{"compound": "Cu5Pt", "space_group": "P-3m1", "system": "at the lattice parameters of NiCu5", "method": "GGA-PBEsol", "density of states within about 0.2 eV of the Fermi level [states/eV per atom]": 0.305}
{"compound": "V2GaN", "space_group": "P63/mmc", "system": "+2% uniaxial strain along [0001]", "method": "GGA-PBE", "density of states within about 0.2 eV of the Fermi level [states/eV per atom]": 0.803, "energy relative to the unstrained cell [meV/atom]": 2.923, "uniaxial stress, positive in tension [GPa]": 3.722}
{"compound": "FePt2Ni", "space_group": "P4/mmm", "system": "at 3 GPa", "method": "r²SCAN", "density of states within about 0.2 eV of the Fermi level [states/eV per atom]": 0.572, "mean Fermi velocity [10⁵ m/s]": 4.358, "spin polarisation near the Fermi level [%]": -53.58, "largest spin moment on one atom [μB]": 3.448}
{"compound": "ordered Sn0.5Ge0.5", "space_group": "R3m", "system": "(0001)-plane biaxial strain: +3%", "method": "r²SCAN", "density of states within about 0.2 eV of the Fermi level [states/eV per atom]": 0.139}